First-principles data

At the HSE06 hybrid DFT level, a complex of antimony on a lattice site and hydrogen at an interstitial site in Si (ground-state structure at each charge state q) (remark: the pair may not be bound; a charge isn't stable at this strain) shows a transition level above the valence band top at -2% biaxial strain in the (001) plane in the most favourable orientation (+2/0) of -0.110 eV, a transition level above the valence band top at +2% biaxial strain in the (001) plane in the most favourable orientation (+2/0) of -0.063 eV and a transition level above the valence band top at -1% strain under uniaxial stress along [110] in the most favourable orientation (+2/0) of -0.040 eV.
At the transition-state theory with Eckart tunneling on ωB97M-V//ωB97X-D3(BJ) level, the gas-phase reaction Hf(CH3)2Cp2 + cyclo[OSiH2OSiH2] → Hf(OSiH2OSiH2CH3)(CH3)Cp2 (second reactant: a molecular model of a siloxane ring of two Si; surface modeled: silica) (remark: not checked against measurements; overstated, as the saddle lies below the reactants) shows a log10 of the reaction probability per collision (100 °C, high-pressure limit) of -7.7, a log10 of the reaction probability per collision (200 °C, high-pressure limit) of -7.6, a log10 of the reaction probability per collision (300 °C, high-pressure limit) of -7.5 and a log10 of the reaction probability per collision (400 °C, high-pressure limit) of -7.4.
According to HSE06 on r²SCAN+rVV10 geometries, Al₀.₆₇Sc₀.₃₃N (wurtzite), Ga content 16.7% of cation sites ((0001) thin film, in-plane biaxial strain -3%, one Al₂₄Sc₁₆Ga₈N₄₈ quasirandom supercell, homogeneous ferroelectric switching along the path through the planar h-BN-like configuration) (remark: not checked against measurements) has a switching barrier of 491.8 meV per formula unit.
According to r²SCAN + transition-state theory with a kT/h prefactor, regular Si–Si pair bond in the near-interface region of SiO₂ on Si(001) (0.2 Å into the amorphous SiO2 from interface 2, total charge +1, reaction: Si-H-Si → Si-Si + H on a nearby anion) (remark: one path at one site in one model; not checked against measurements) has a log10 of the zero-point-corrected forward rate per second (at 125 °C) of -5.9 and a log10 of the zero-point-corrected forward rate per second (at 400 °C) of 2.0.
According to one-shot HSE06 on r²SCAN+rVV10 orbitals and geometries, a substrate-free HfO₂ film 8 cation layers thick, cut parallel to the (110) plane of the monoclinic P21/c crystal (1×2 lateral cell, bare surfaces) (remark: not checked against measurements; the k-mesh can miss a band edge) has an electron affinity (from the bulk band edge, mean of both faces) of 1.17 eV.
According to r²SCAN+rVV10, AlEt3 adsorbed on bare θ-TaN(0001), ending in Ta (non-dissociative adsorption, θ = 1.12 nm⁻²) (remark: this method missed its lab check; counts from the monomer, though the vapour can be largely dimers; the surface is metastable, as it has a lower form) has an adsorption energy (negative if bound) of -3.08 eV.
At the transition-state theory on r²SCAN+rVV10 level, the reaction N-SiH3* + NH3 → N-SiH2(NH2)* + H2 (co-reactant's ligand exchange; following N-H* + SiH3(NiPr2) → N-SiH3* + HNiPr2; the grafted Si is bonded to one NH of the surface) on β-Si₃N₄(0001) with 6.0 surface NH₂ and 6.0 surface NH species per square nanometre (surface cell area 1.50 nm²) (remark: this method missed its lab check on barriers) shows a log10 of the rate of crossing the barrier in s⁻¹ (from the gas at 1 Torr, per free site, 100 °C) of -14.7, a log10 of the rate of crossing the barrier in s⁻¹ (from the gas at 1 Torr, per free site, 200 °C) of -11.5, a log10 of the rate of crossing the barrier in s⁻¹ (from the gas at 1 Torr, per free site, 300 °C) of -9.4, a log10 of the rate of crossing the barrier in s⁻¹ (from the gas at 1 Torr, per free site, 400 °C) of -7.9, a log10 of the rate constant of crossing the barrier in s⁻¹ (from the adsorbed state, 100 °C) of -8.4 and a log10 of the rate constant of crossing the barrier in s⁻¹ (from the adsorbed state, 200 °C) of -4.7.
At the DFT-LDA level, wurtzite AlN with Y on 16.7% of the cation sites ((0001) film at -1% biaxial strain, one quasi-random Al40Y8N48 cell, single domain) (remark: not checked against measurements) shows a piezoelectric constant e33 of 1.75 C/m², a piezoelectric constant e31 of -0.85 C/m², a piezoelectric constant e15 of -0.52 C/m² and a piezoelectric constant e31,f of a clamped film of -1.60 C/m².
At the DD-PBE0 on HSE06 geometries level, a complex of a substitutional aluminum impurity at the gallium site and a zinc-site vacancy in InGaZnO₄ (space group P2/m) (Ga and Zn ordered in rows, charge -1, spin 1/2, about C1 symmetry, nucleus: Ga with 5 O at 1.87 to 2.15 Å, 1.9 Å from the atom with the most spin) (remark: this charge is never the stable one; the isotropic part lacks core polarization) shows an isotropic ⁶⁹Ga hyperfine coupling a of -95.9 MHz and an axial ⁶⁹Ga hyperfine coupling b (A∥ = a + 2b) of -1.08 MHz.
At the HSE06 on r²SCAN geometries level, a Zn atom (bonded to 4 O at 1.95 to 2.06 Å) in amorphous In-Zn oxide (In:Zn = 1:2) (defect-free, quenched sample 2) (remark: such values missed their lab check; a learned potential made the glass) shows a quadrupole coupling C_Q of ⁶⁷Zn of 19.3 MHz.
At the RPBE ΔSCF on r²SCAN+rVV10 geometries level, a surface Si atom (bonded to 2 Si and 3 Ti, and to 2 C of the adsorbate; 0.1 Å below the adsorbate-free surface's top heavy atom) beside intact adsorbed CoCp(CO)2 on bare C54-TiSi2(001) (coverage 0.64 per nm²) (remark: its lab check passed, but had no case like this; the thin slab distorts; the surface is metastable, as it has a lower form; at best metastable, as a reacted form is lower; a bond of the surface opens) shows a core-level Si 2p3/2 binding energy (from the Fermi level, calibrated to one measured line) of 99.57 eV and a core-level Si 2p3/2 binding-energy shift (relative to the substrate's own line) of 0.49 eV.
At the r2SCAN meta-GGA level, a vacancy of Ga in zinc-blende GaAs (space group F-43m) (in its lowest form at each charge) shows a relaxation volume (charge -2, Fermi level at the valence band top) of -13.9 Å³, a relaxation volume (charge -2, Fermi level at the conduction band bottom) of -49.3 Å³, a slope of the formation energy with tensile biaxial strain in the (001) plane (charge -2, Fermi level at the valence band top) of 72 meV/%, a slope of the formation energy with tensile strain under uniaxial stress along [110] (charge -2, Fermi level at the valence band top, minimum over orientations) of 14 meV/% and a slope of the formation energy with tensile strain under uniaxial stress along [110] (charge -2, Fermi level at the valence band top, maximum over orientations) of 56 meV/%.
At the HSE06 ΔSCF level, an N atom (bonded to 1 Si at 1.69 Å and 3 Hf at 2.05 to 2.65 Å; 0.4 Å into the amorphous SiO2 from the SiO2/HfO2 interface nearest the channel's lower face) in a stack of HfO₂/nitrided-SiO₂ gate stack on Si(001) (remark: atoms' shifts narrowly missed their lab check; one small model of the interface) shows a core-level N 1s binding energy (from the valence band maximum of Si, calibrated to one measured line) of 396.31 eV.
According to PBE0-D3(BJ)/SMD//B3LYP-D4, Ga–N oxidation by Br₂(aq) in GaN modeled as the GaCl₂(H₂O)-NH₂ cluster (3 further explicit waters, etchant at 1 mol/L) (remark: this method missed its lab check; includes the metal's uptake of water; the metal may hold too few waters) has a Gibbs energy of the reactant complex relative to the separated reactants (25 °C) of 23.2 kJ/mol and a Gibbs energy of the product complex relative to the separated reactants (25 °C) of 16.3 kJ/mol.
According to rev-vdW-DF2 with HSE06 band edges, interstitial Ru in rhombohedral Sb2Te3 (space group R-3m) (with the pure elements as reservoirs) (remark: an unsure finite-size correction; a lower state may be missing; not checked against measurements) has a formation energy with Fermi level in mid gap of 1.50 eV and a most stable charge with Fermi level in mid gap of -2 e.
At the r²SCAN+rVV10 level, one Ar atom in amorphous Si4O5N2 (at one cell's lowest site, centred 3.21 Å from the nearest atom of the undisturbed glass, closest contact Ar to O 3.22 Å, at rest) (remark: a learned potential made the glass) shows a harmonic wavenumber of the guest with the glass held still (highest mode) of 100 cm-1, a harmonic wavenumber of the guest with the glass held still (2nd highest mode) of 50 cm-1 and a harmonic wavenumber of the guest with the glass held still (3rd highest mode) of 40 cm-1.
At the ωB97M-V//ωB97X-D3(BJ) level, the gas-phase dissociative electron attachment e⁻ + SnCp2 → SnCp⁻ (rearranged) + Cp (remark: not checked against measurements) shows a thermochemical threshold energy at 0 K of 1.92 eV.
At the detailed balance with unit sticking on optB88-vdW//rev-vdW-DF2 level, Al(C₂H₅)₂Cl on the mixed aluminum/cobalt-terminated CoAl (110) surface (remark: the same calculation in rev-vdW-DF2 missed its lab check on binding energies) shows a log10 of the desorption rate constant in s⁻¹ (200 °C) of -0.5, a log10 of the desorption rate constant in s⁻¹ (300 °C) of 2.7 and a log10 of the desorption rate constant in s⁻¹ (400 °C) of 5.0.
At the harmonic transition-state theory on rev-vdW-DF2 level, the reaction cyclo[CH(SiCl2)CHCHCHCH]* → cyclo[CH(SiCl)CHCHCHCH]* + Cl* on Si-terminated IrSi(011) (axes b < a < c) (remark: this method missed its lab check on barriers) shows a log10 of the forward rate constant in s⁻¹ (200 °C) of 8.7, a log10 of the forward rate constant in s⁻¹ (300 °C) of 9.4, a log10 of the forward rate constant in s⁻¹ (400 °C) of 9.9 and a log10 of the backward rate constant in s⁻¹ (300 °C, per site at unit coverages) of 8.8.
According to r2SCAN meta-GGA, wurtzite Al0.83Sc0.17N with Y on 8.33% of the cation sites (stress-free, one quasi-random Al36Sc8Y4N48 cell, single domain) (remark: the same calculation in r2SCAN+rVV10 missed its lab check) has a piezoelectric constant d33 of 13.5 pm/V, a piezoelectric constant d31 of -5.2 pm/V, a piezoelectric constant d15 of -3.1 pm/V and a piezoelectric constant d33,f of a clamped film (along c) of 8.34 pm/V.
According to HSE06-D3(BJ)//r²SCAN+rVV10, a neutral Ge atom on In's site in clean InP(001)-(2×4) in the mixed-dimer model (surface cell area 2.77 nm²) (remark: r2SCAN+rVV10 missed its lab check) has a segregation energy from the sixth atomic layer to the top atomic layer (negative if favourable) of -0.72 eV, a segregation energy from the sixth atomic layer to the second atomic layer (a fourfold site next to one cation) (negative if favourable) of -0.62 eV, a segregation energy from the sixth atomic layer to the second atomic layer (a fourfold site next to two cations) (negative if favourable) of -0.83 eV, a segregation energy from the sixth atomic layer to the second atomic layer (a threefold site next to one cation) (negative if favourable) of -0.68 eV and a segregation energy from the sixth atomic layer to the fourth atomic layer (negative if favourable) of -0.43 eV.
According to ωB97M-V//ωB97X-D3(BJ), the gas-phase dissociative ionization e⁻ + LuF → Lu + F⁺ + 2 e⁻ (remark: not checked against measurements; includes a large, rough spin-orbit shift; an atom's spin-orbit lowering may be too small) has a thermochemical threshold energy at 0 K of 24.76 eV.
At the PBEsol ΔSCF on r²SCAN+rVV10 geometries level, a Sn atom (in C6H18N3Sn; bonded to 3 N, and to Ru of the surface) of reacted Sn(NMe2)4 (split into C6H18N3Sn (on Al and Ru) and C2H6N (on Al and Ru)) on bare RuAl(110) surface (adsorbed at a surface density of 1.00 × 10¹⁴ per cm²) (remark: its lab check passed, but had no case like this; its calibration, in a metal, may not carry over; other products may be lower) shows a core-level Sn 3d5/2 binding energy (from the Fermi level, calibrated to one measured line) of 485.22 eV.
According to r²SCAN+rVV10, wurtzite-type AlN with calcium substituted on 16.7% and silicon on 16.7% of the cation sites ((0001) film, -1% biaxial strain, one Al₃₂Ca₈Si₈N₄₈ SQS) has a mean Bader charge of Al of 2.49 e, a mean Bader charge of Ca of 1.42 e, a mean Bader charge of Si of 3.13 e and a mean Bader charge of N of -2.42 e.